DFT results

We ran r2SCAN+rVV10 on ZrSnSe$_{3}$ (#62) and found that its formation energy is -1.14 eV/atom.